r²SCAN+rVV10 gives the reaction Ti* + 4 F* + 4 SiI4(g) → Ti vacancy + TiI4(g) + 4 SiFI3(g) at a top Ti atom (originally bonded to 4 O and 2 F) on fluorinated anatase TiO2(101), with 10.3 F per nm² (1.16 nm² cell) (remark: this method missed its lab check on which materials etch) an overall reaction energy per atom removed of 2.47 eV.
RPBE//r²SCAN+rVV10 predicts that the etch reaction FeCl2(s) + CH4(g) → FeCl(CH3)(g) + HCl(g) of solid FeCl<sub>2</sub> (C2/m) (remark: only r2SCAN+rVV10 has a lab check's verdict) has an overall reaction energy per atom removed of 2.62 eV.
rev-vdW-DF2//r²SCAN+rVV10 gives the reaction Co* + 2 F* + Sn(acac)2(g) → Co vacancy + CoF(acac)(g) + SnF(acac)(g) at a top Co atom (originally bonded to 5 F) on CoF<sub>2</sub> surface with (110) orientation (surface unit cell of 1.25 nm²) (remark: r2SCAN+rVV10 missed its lab check on which materials etch; its electronic state is in doubt) an overall reaction energy per atom removed of 2.21 eV.
ωB97M-V//r²SCAN+rVV10 predicts that the etch reaction CoCl2(s) + Hdmae(g) → CoCl(dmae)(g) + HCl(g) (dmae = 2-dimethylaminoethoxide) of solid CoCl<sub>2</sub> (R-3m) (remark: only r2SCAN+rVV10 has a lab check's verdict; its electronic state is in doubt) has an overall reaction energy per atom removed of 2.34 eV.